According to PBEsol on rescaled r²SCAN geometries (VASP), N on As's site at the intrinsic stacking fault on (111) in InAs [F-43m] (charge 0) (remark: not checked against measurements) has a segregation energy at the site closest to the fault plane (negative = bound) of -0.003 eV and an E$_{seg}$ at the most stable site near the fault, negative for binding of -0.008 eV.
At the r²SCAN-D4//ωB97X-D3(BJ) level, the gas-phase dissociative electron attachment e⁻ + tBuNHNH2 → NHtBu + NH2⁻ (parent molecule: tert-butylhydrazine) (remark: not checked against measurements) shows a thermodynamic threshold energy at 0 K of 1.84 eV.
At the HSE06 ΔSCF on r²SCAN+rVV10 geometries level, a C atom (bonded to 2 H, N and C) of intact adsorbed BuNH2 on amorphous HfO2 with 6.7 OH per nm² (coverage 0.84 per nm²) (remark: not checked against measurements; one small patch, and a learned potential made the glass) shows a core-level C 1s binding-energy shift (relative to C bonded to 2 H, N and C in gaseous BuNH2) of -0.57 eV.
At the HSE06 on r²SCAN geometries level, an In atom (with a share of the trapped electrons; neighbours O at 2.09, 2.27, 2.28 and 2.39 Å; nearest metal Zn at 2.77 Å; 1.59 Å from the defect) at an O vacancy (charge 0; the missing O was bonded to 1 In, 1 Ga and 2 Zn; nearest metals In at 1.6 Å, Zn at 1.8 Å, Ga at 2.3 Å, Zn at 2.8 Å and Ga at 3.4 Å) in a-InGaZnO$_{4}$ (cooling rate 270 K/ps) (remark: such values missed their lab check, which had only other elements; a learned potential made the glass) shows an indium-115 quadrupolar coupling C_Q of -262 MHz and a quadrupole asymmetry parameter η of 0.74.
At the ωB97M-V//r²SCAN+rVV10 level, the reaction O-TaCl4* + Si2H6 → O-TaHCl3* + SiH2(SiH3)Cl (ligand swap with a co-reactant; following O-H* + TaCl5 → O-TaCl4* + HCl; the grafted Ta is bonded to one O and one OH of the surface) on α-cristobalite SiO$_{2}$(101) terminated by 4.9 non-geminal single silanol groups per nm² (lateral cell area of 1.63 nm²) (remark: not checked against measurements) shows a transition-state energy relative to the adsorbed state of 1.12 eV, a relative energy of the transition state (zero = separated reactants) of 0.61 eV, a reverse barrier from the adsorbed products of 0.52 eV and an effective energy barrier including the desorption step (largest climb from any state to any later state) of 1.12 eV.
According to DFT-r2SCAN, interstitial gallium (Ga$_\text{i}$) diffusion in zinc-blende Si$_{0.5}$Ge$_{0.5}$ [F-43m] (an ordered alloy, path: the lowest for long-range travel, charge +1) (remark: not checked against measurements) has an E$_{mig}$ of 1.41 eV, a volume of migration, defined as +∂E$_{m}$/∂p of 3.8 Å3, a ∂E$_{m}$/∂ε$_{biax}$ in the (001) plane, tensile strain positive of -26 meV/%, a minimum strain derivative of the migration barrier over orientations, uniaxial stress along [110] (tensile strain positive) of -62 meV/% and a (∂E$_{m}$/∂ε)_max over orientations, uniaxial stress along [110], tension positive of 37 meV/%.
According to r²SCAN on r²SCAN+rVV10 geometries, one CH4 molecule in porous low-k organosilicate glass (SiCOH) with two methyl groups per three Si atoms (simulated as Si$_{27}$C$_{18}$O$_{45}$H$_{54}$) (energetically preferred site in one glass model, centered 2.91 Å from the nearest atom of the unperturbed network, closest approach H–H at 2.51 Å) (remark: not checked against measurements; the glass is a bond-switching model) has a solution energy (relative to the free gas, negative if bound) of -0.08 eV.
According to RPBE on r²SCAN+rVV10 geometries, an MFM capacitor at 0 V (ferroelectric: Pca21 ZrO$_{2}$ (001), both electrodes: Ni-terminated NiSi$_{2}$ (001)) (8 cation layers, fluorite (C1) NiSi$_{2}$ pseudomorphic to the film, single ferroelectric domain, abrupt junctions, P relative to centrosymmetric cubic fluorite) (remark: the same calculation in HSE06 missed its lab check; the electrode is strained by up to 5.8%) has an electron Schottky barrier height with polarization pointing away from the interface of 2.12 eV, an electron Schottky barrier height with polarization pointing toward the interface of 2.26 eV, a p-type SBH (polarization away from the interface) of 1.80 eV and a hole Schottky barrier height with polarization pointing toward the interface of 1.66 eV.
According to harmonic transition-state theory on r²SCAN+rVV10//rev-vdW-DF2, CH$_{3}$CH$_{2}$CH$_{3}$(a) → CH$_{3}$CH$_{2}$CH$_{2}$(a) + H(a) on the Mo(111) facet (remark: the same calculation in rev-vdW-DF2 missed its lab check on barriers) has a log10 of the rate constant of the forward reaction in s⁻¹ at 200 °C of 7.6, a log10 of the rate constant of the forward reaction in s⁻¹ at 300 °C of 8.4, a log10 of the rate constant of the forward reaction in s⁻¹ at 400 °C of 9.0, a log₁₀(k_−1/s⁻¹), reverse step, per site with θ = 1 for each reacting adsorbate, T = 300 °C of 3.2 and a reactive sticking coefficient at 300 °C (log10) of -2.7.
At the RPBE on r²SCAN+rVV10 geometries level, a shorted MIM capacitor with a wurtzite Al$_{0.67}$Sc$_{0.33}$N(0001) dielectric and Al(111) electrodes (8 cation planes thick, ordered alloy with zigzag chains of the rarer cation, fcc Al strained to fit the film, abrupt single-domain model, with 1/3 N removed and 1/3 O added for each outermost cation at its top interface, polarized away from the top interface) (remark: not checked against measurements; an electrode reconstructed in the reference capacitor; includes any change in the interface's reconstruction) shows an energy change from the stoichiometric interface (relative to N2 and O2 at 0 K, uncorrected) of -3.12 eV per N replaced.
At the rev-vdW-DF2 level, the reaction PO* → O* + P* on Co(0001) shows a d(O–P) at the transition state for the bond being cleaved of 1.96 angstrom, a ν$_{imag}$ of the transition state (magnitude, slab frozen) of 259 cm-1, a net charge on the adsorbate at the saddle point (Bader partitioning) of -0.75 e and a ZPE correction to the forward barrier of -0.04 eV.
At the DFT-r2SCAN level, a Si3≡Si• dangling bond near the HfO$_{2}$/Si(001) interface (0.6 Å into the Si from interface 1, the upper (001) face of Si against HfO2, total charge 0, reaction: Si• + H2O → Si-OH + H) (remark: one path at one site in one model; the released atom ends up bonded, not free; an end point may not be fully relaxed; more than one step, with one saddle converged; not checked against measurements) shows a forward reaction barrier of 1.46 eV and a backward barrier of 1.19 eV.
According to r²SCAN+rVV10//rev-vdW-DF2, SiH$_{2}$CH$_{3}$(ads) → SiHCH$_{3}$(ads) + H(ads) on CoSi$_{2}$(110) with mixed Co/Si termination (remark: not checked against measurements) has a Δ$_{r}$E for separately adsorbed species of -0.15 eV.
According to ωB97M-V//r²SCAN+rVV10, the reaction Ga* + F* + Hhfac(g) → Ga(hfac)* + HF(g) at the added Ga atom (originally bonded to 6 F) on GaF$_{3}$(01-12) with an extra GaF$_{3}$ formula unit (A = 2.01 nm² per surface cell) (remark: not checked against measurements) has a reaction energy ΔE for taking up the ligand of -0.58 eV.
At the HSE06 on r²SCAN geometries level, an O atom (bonded to 2 Ga and 1 Zn; 3.48 Å from the defect) at an O vacancy holding two H (charge 0; as two H on metals; the missing O was bonded to 2 Ga and 1 Zn; nearest metals Ga at 1.7 Å, Zn at 2.0 Å, Ga at 2.0 Å, Ga at 3.1 Å and In at 3.4 Å) in In-Ga-Zn oxide (amorphous, 1:3:2 metal atomic ratio) (remark: such values missed their lab check; a learned potential made the glass) shows a ¹⁷O quadrupole coupling C_Q (eQV_zz/h) of 6.07 MHz.
According to rev-vdW-DF2, SiHCl$_{3}$* → SiCl$_{3}$* + H* on O-precovered Co/Si-terminated CoSi(100) (7.7 O/nm²) (lateral cell area: 1.17 nm²) (remark: not checked against measurements; the surface itself rearranges; the layer rearranges into a lower form than its reference; an adsorbed state may be short-lived; it may split as it lands; the layer has a lower arrangement that the search missed) has a Δ$_{r}$E for separately adsorbed species of -1.29 eV.
According to LAK with a full core hole on r²SCAN geometries, an O atom (neighbours Ga at 1.89 Å (which has 4 O), In at 2.14 Å (6 O), In at 2.18 Å (5 O), In at 2.47 Å (6 O)) in In-Ga-Zn oxide (amorphous, 1:2:1 metal atomic ratio) (defect-free, melt-quenched sample 4, broadened by 1 eV, energy scale aligned to the experimental peak of ZnO) (remark: such values missed their lab check; a learned potential made the glass) has an E$_{onset}$ (O K-edge, σ = 0.25 Mb) of 531.97 eV, an O K-edge absorption centroid position in the 528–548 eV window of 538.22 eV, an energy position of peak 1 of 2 in the O K-edge X-ray absorption near-edge structure of 533.4 eV and an O K-edge absorption peak energy (2nd of 2 peaks) of 538.1 eV.
According to rev-vdW-DF2, solid In(C5H15N2Si)3 (C5H15N2Si has SMILES CN(C)[N-][Si](C)(C)C) (molecular solid crystallizing in P-1, primitive cell containing 4 formula units) (remark: this method missed its lab check on differences between like compounds; this functional's sublimation energies depend on the pseudopotentials) has a sublimation energy excluding zero-point and thermal contributions of 131.3 kJ mol⁻¹, a sublimation enthalpy at 298 K from the static energy with a −2RT correction of 126.3 kJ mol⁻¹, an E(unrelaxed isolated molecule) − E(crystal per molecule) of 137.4 kJ mol⁻¹ and an energy of the gas-phase optimised molecule relative to the isolated molecule in its crystal conformation of -6.0 kJ mol⁻¹.
At the DFT-r2SCAN level, layered hexagonal (held flat) AlN with Ca on 8.33% of the cation sites and Ti on 8.33% of the cation sites (stress-free, one quasi-random Al40Ca4Ti4N48 cell) (remark: not checked against measurements) shows an a lattice parameter of 3.366 angstrom and a lattice parameter c of 4.233 angstrom.
At the transition-state theory on PBE0-D3(BJ) level, the gas-phase reaction SiH3(vinyl) → SiH2 + C2H4 (remark: not checked against measurements) shows a log10 of the HPL rate constant k∞ in s⁻¹ at 200 °C of -15.6, a log10 of the HPL rate constant k∞ in s⁻¹ at 300 °C of -10.5 and a log10 of the HPL rate constant k∞ in s⁻¹ at 400 °C of -6.9.
At the r²SCAN ΔSCF on r²SCAN+rVV10 geometries level, an F atom (bonded to Mo, and to 2 W of the surface) of intact adsorbed MoF6 on bare W(110) slab (surface coverage 0.88 nm⁻²) (remark: its lab check passed, but had no case like this; partly dissociated, with a bond stretched by over 18%; at best metastable, as a reacted form is lower) shows a F 1s binding energy (referenced to the Fermi level, calibrated to one measured line) of 684.81 eV.
According to r²SCAN+rVV10, the etch step F2(g) → 2 F (each on 1 Ni) (F2 breaking its F-F bond) on clean NiO(100) (A = 1.38 nm² per surface cell) (remark: no Hubbard U) has a reaction ZPE change, ΔZPE_rxn (product minus separated reactants) of 0.01 eV.
At the transition-state theory on RPBE with PBEsol's prefactor level, a single Cl adatom on Ti(0001) (remark: the same calculation in r2SCAN+rVV10 missed its lab check on barriers) shows a rate constant k$_{hop}$(25 °C) per path, easiest direction of 1.8e+09 s⁻¹, a rate constant k$_{hop}$(100 °C) per path, easiest direction of 8.1e+09 s⁻¹, a rate constant k$_{hop}$(250 °C) per path, easiest direction of 4.6e+10 s⁻¹ and a rate constant k$_{hop}$(400 °C) per path, easiest direction of 1.2e+11 s⁻¹.
At the r²SCAN-D4//ωB97X-D3(BJ) level, gas-phase negative ion formation via e⁻ + RuF2(CO)4 → RuF(CO)4 + F⁻ (remark: not checked against measurements) shows a thermodynamic threshold energy at 0 K of 0.66 eV.
At the optB88-vdW//rev-vdW-DF2 level, the reaction SiFN(CH3)2* → SiN(CH3)2* + F* on Si-terminated tetragonal MoSi2(112) (remark: the same calculation in rev-vdW-DF2 missed its lab check; the surface itself rearranges) shows an activation energy from the adsorbed reactant of 0.98 eV.
According to DFT-r2SCAN, a-InGaZnO (In:Ga:Zn = 4:2:3) with one O atom replaced by F (on the oxygen site formerly bound to gallium at 1.82 Å, zinc at 1.97 and 2.02 Å and indium at 2.26 Å) (remark: a learned potential made the glass; not checked against measurements; one site in one model) has an energy of reaction of ½F$_{2}$ with the oxygen vacancy of charge 0 to give a filled site of charge +1 (Fermi level at the bottom of the conduction band, negative if energetically favourable) of -4.78 eV and an energy of reaction of ½F$_{2}$ with the oxygen vacancy of charge +2 to give a filled site of charge +1 (Fermi level at the bottom of the conduction band, negative if energetically favourable) of -3.90 eV.
At the r²SCAN ΔSCF on r²SCAN+rVV10 geometries level, a surface O atom (bonded to 3 Zr, and to Hf of the adsorbate; 0.5 Å below the adsorbate-free surface's top heavy atom; one of 2 alike) beside the adsorbed product of the step Hf(NMe2)4 → Hf(NMe2)3* + NMe2* on bare (-111) surface of monoclinic ZrO$_{2}$ (surface coverage 0.75 nm⁻²) (remark: its lab check passed, but had no case like this; the product may have lower forms) shows an O 1s BE (vs. E$_{vac}$ of the adsorbate-free surface, one-point calibration to experiment) of 535.15 eV, an oxygen 1s core-electron binding energy shift (ΔCEBE) from the same level in the substrate of 0.00 eV, an initial-state contribution to the O 1s core-level shift relative to the substrate peak of 0.03 eV and an O 1s final-state shift vs. the substrate line of -0.03 eV.
At the LAK on r²SCAN geometries level, a Ga atom (bonded to 4 O; 3.85 Å from the defect) at interstitial H (charge -1; as H on metal; nearest metals In at 1.8 Å, Ga at 1.9 Å, Ga at 3.2 Å, In at 3.3 Å and Ga at 3.7 Å) in amorphous In-Ga oxide (In:Ga = 1:2) (remark: such values missed their lab check; a learned potential made the glass; usually not the lowest form at this charge) shows a nuclear quadrupole coupling constant C_Q of ⁷¹Ga of -15.2 MHz.
At the r²SCAN+rVV10 level, the reaction Ge2H6 → Ge2H5* + H* (with the H going to the surface's N or O, opening one of the surface's Si-N bonds) on a-Si$_{2}$N$_{2}$O with mixed termination (1.7 NH$_{2}$ + 3.4 OH + 3.4 NH per nm²) (slab cell with a surface area of 1.18 nm²) (remark: not checked against measurements; its edge-sharing tetrahedra may be unusually reactive; one patch of a glass that a learned potential made; the slab has a lower form) shows a reaction energy before product desorption, relative to the separated reactants of -0.05 eV.
According to RPBE//rev-vdW-DF2, the reaction MoCp(NH)* → Mo(Cp)* + NH* on Mo/N-terminated β-Mo2N(001) has an activation energy from the adsorbed reactant of 1.04 eV.
At the LAK on r²SCAN geometries level, a Ga atom (bonded to 4 O at 1.82 to 1.88 Å) in In-Ga-Zn oxide (amorphous, 1:3:6 metal atomic ratio) (defect-free, melt-quenched sample 2) (remark: such values missed their lab check; a learned potential made the glass; the sign means little, as η is near 1) shows a nuclear quadrupole coupling constant C_Q of ⁷¹Ga of -11.9 MHz.
At the DFT-r2SCAN level, InP (F-43m) with Te on 3.12% of the P sites (6.1×10²⁰ cm⁻³) (periodic array of neutral dopants, at the undoped r2SCAN+rVV10 lattice) (remark: not checked against measurements) shows a spin–orbit coupling (SOC) contribution to the Fermi level position above the conduction band bottom for rigid-band filling of the pure host to the same electron density of -0.003 eV.